carborundum (SiC) (#186), interstitial O at the C core of the basal 90° Shockley partial, 4H polytype, Burgers vector 1/3⟨1-100⟩, line along ⟨11-20⟩, glide plane (0001), core structure: glide set, with the single-period reconstruction, one defect per 12.3 Å of line; HSE06 on r²SCAN geometries (remark: the same calculation in r2SCAN missed its lab check in Si; the core shifts or is rebuilt, so it depends on the defects' spacing); defect–dislocation binding energy at midgap EF, q = +1 at the core and q = 0 in the bulk, positive for attraction 4.93 eV; defect–dislocation binding energy for q = 0, positive for attraction 4.40 eV
gallium monoarsenide (GaAs) (#216), Cd on Ga's site at the As core of the 90° Shockley partial, Burgers vector 1/6⟨112⟩, line along ⟨110⟩, glide plane (111), core structure: glide set, with the double-period reconstruction, one defect per 16.0 Å of line; HSE06 on r²SCAN geometries (remark: the same calculation in r2SCAN missed its lab check in Si; includes the potential of a charged line, which depends on the cell); defect–dislocation binding energy for q = -1, positive for attraction 0.74 eV
aluminum monophosphide (AlP) (#216), Si on P's site at the Al core of the 30° Shockley partial, Burgers vector 1/6⟨112⟩, line along ⟨110⟩, glide plane (111), core structure: glide set, with its core atoms paired along the line, one defect per 15.5 Å of line; r2SCAN (remark: this method missed its lab check in Si; includes the potential of a charged line, which depends on the cell); E_bind to the dislocation, positive when bound, EF at 55% of Eg from the valence band maximum, q_core = +1 and q_bulk = -1 0.85 eV; defect–dislocation binding energy for q = +1, positive for attraction 2.43 eV; defect–dislocation binding energy for q = -1, positive for attraction 0.18 eV
cadmium(II) telluride (CdTe) (#216), In on Cd's site at the Cd core of the 30° Shockley partial, Burgers vector 1/6⟨112⟩, line along ⟨110⟩, glide plane (111), core structure: glide set, unreconstructed, one defect per 18.5 Å of line; HSE06 on r²SCAN geometries (remark: the same calculation in r2SCAN missed its lab check in Si; includes the potential of a charged line, which depends on the cell); defect–dislocation binding energy at EF = EV + 0.38 eV, positive for attraction -0.18 eV; defect–dislocation binding energy at EF = EV + 1.46 eV, positive for attraction 1.12 eV
InP (F-43m), Ge on P's site at the In core of the 90° Shockley partial, Burgers vector 1/6⟨112⟩, line along ⟨110⟩, glide plane (111), core structure: glide set, with the double-period reconstruction, one defect per 16.7 Å of line; dielectric-dependent r²SCAN hybrid on r²SCAN geometries (remark: the same calculation in r2SCAN missed its lab check in Si; includes the potential of a charged line, which depends on the cell); E_bind to the dislocation, positive when bound, EF at 64% of Eg from the valence band maximum, q_core = +1 and q_bulk = -1 0.63 eV
gallium mononitride (GaN) (#186), Ga vacancy at the perfect basal screw dislocation, Burgers vector 1/3⟨11-20⟩, line along ⟨11-20⟩, core structure: shuffle set, in the middle of a six-membered ring, one defect per 12.7 Å of line; dielectric-dependent r²SCAN hybrid on r²SCAN geometries (remark: the same calculation in r2SCAN missed its lab check in Si; the core shifts or is rebuilt, so it depends on the defects' spacing); defect–dislocation binding energy at midgap EF, q = 0 at the core and q = -1 in the bulk, positive for attraction 3.49 eV
elemental silicon (Si) (#227), Sn on Si's site at the Frank partial of vacancy type, Burgers vector 1/3⟨111⟩, line along ⟨110⟩, fault plane (111), core structure: 5/7 ring, with every atom fourfold, one defect per 15.4 Å of line; HSE06 on r²SCAN geometries (remark: the same calculation in r2SCAN missed its lab check); defect–dislocation binding energy for q = 0, positive for attraction 0.70 eV
aluminium arsenide (AlAs) (#216), Mn on Al's site at the As core of the 90° Shockley partial, Burgers vector 1/6⟨112⟩, line along ⟨110⟩, glide plane (111), core structure: glide set, with the double-period reconstruction, one defect per 16.1 Å of line; r2SCAN (remark: this method missed its lab check in Si; includes the potential of a charged line, which depends on the cell); defect–dislocation binding energy for q = -1, positive for attraction 0.81 eV
boron nitride (BN) (#216), Si on B's site at the perfect screw dislocation, Burgers vector 1/2⟨110⟩, line along ⟨110⟩, lowest-energy core found, one defect per 10.2 Å of dislocation line; r2SCAN (remark: this method missed its lab check in Si); defect–dislocation binding energy for q = +1, positive for attraction 1.00 eV
molybdenum (Mo) (#229), Ta on Mo's site at the ⟨100⟩ edge dislocation, slip vector ⟨100⟩ on (011), line sense along ⟨011⟩, one defect per 8.9 Å of dislocation length; PBEsol (remark: the same calculation in r2SCAN missed its lab check in other metals); defect–dislocation binding energy, positive for attraction 0.23 eV
platinum (Pt) (#225), Sc on Pt's site at the 1/2⟨110⟩ 60° dislocation, b = 1/2⟨110⟩, line direction ⟨110⟩, slip plane (111), defect spacing of 8.3 Å along the line; PBEsol (remark: the same calculation in r2SCAN missed its lab check in other metals); defect–dislocation binding energy, positive for attraction 0.18 eV
Ta (Im-3m), Sc on Ta's site at the 1/2⟨111⟩ edge dislocation, Burgers vector 1/2⟨111⟩, line along ⟨112⟩, glide plane (110), one defect per 8.0 Å of line; RPBE on PBEsol geometries (remark: the same calculation in r2SCAN missed its lab check); defect–dislocation binding energy, positive for attraction 0.65 eV
AlSb (F-43m), S on Sb's site at the Sb core of the 30° Shockley partial, Burgers vector 1/6⟨112⟩, line along ⟨110⟩, glide plane (111), core structure: glide set, with its core atoms paired along the line, one defect per 17.5 Å of line; r2SCAN (remark: this method missed its lab check in Si; includes the potential of a charged line, which depends on the cell); defect–dislocation binding energy at midgap EF, q = -1 at the core and q = +1 in the bulk, positive for attraction 1.66 eV; defect–dislocation binding energy for q = +1, positive for attraction 0.27 eV; defect–dislocation binding energy for q = -1, positive for attraction 2.60 eV
zinc monoxide (ZnO) (#186), Na on Zn's site at the threading screw (c-type) dislocation, screw dislocation, b = [0001], line parallel to b, lowest-energy core configuration found, 1 defect per 10.4 Å of dislocation length; HSE06 on r²SCAN geometries (remark: the same calculation in r2SCAN missed its lab check in Si); defect–dislocation binding energy for q = -1, positive for attraction 1.42 eV
germanium (Ge) (#227), interstitial B at the 90° Shockley partial, Burgers vector 1/6⟨112⟩, line along ⟨110⟩, glide plane (111), core structure: glide set, with the double-period reconstruction, one defect per 16.1 Å of line; HSE06 on r²SCAN geometries (remark: the same calculation in r2SCAN missed its lab check in Si; the core shifts or is rebuilt, so it depends on the defects' spacing; an electronic state is unsure); defect–dislocation binding energy at midgap EF, q = -1 at the core and q = +1 in the bulk, positive for attraction 2.51 eV; defect–dislocation binding energy for q = -1, positive for attraction 2.76 eV
GaSb (F-43m), interstitial O at the Sb core of the 30° Shockley partial, Burgers vector 1/6⟨112⟩, line along ⟨110⟩, glide plane (111), core structure: glide set, with its core atoms paired along the line, one defect per 17.3 Å of line; r2SCAN (remark: this method missed its lab check in Si); defect–dislocation binding energy at EF = EV + 0.09 eV, positive for attraction 0.61 eV; defect–dislocation binding energy at EF = EV + 0.36 eV, positive for attraction 0.71 eV
gallium monophosphide (GaP) (#216), Zn on Ga's site at the P core of the Lomer edge dislocation, Burgers vector 1/2⟨110⟩, line along ⟨110⟩, glide plane (001), core structure: 5/7 ring, one defect per 15.4 Å of line; HSE06 on r²SCAN geometries (remark: the same calculation in r2SCAN missed its lab check in Si; includes the potential of a charged line, which depends on the cell; the crystal between the cell's cores is strongly sheared); defect–dislocation binding energy at EF = EV + 0.37 eV, positive for attraction 0.84 eV; defect–dislocation binding energy at EF = EV + 1.59 eV, positive for attraction 0.84 eV
gold (Au) (#225), Bi on Au's site at the 1/2⟨110⟩ 60° dislocation, b = 1/2⟨110⟩, line direction ⟨110⟩, slip plane (111), defect spacing of 8.7 Å along the line; RPBE on PBEsol geometries (remark: the same calculation in r2SCAN missed its lab check in other metals); defect–dislocation binding energy, positive for attraction 0.33 eV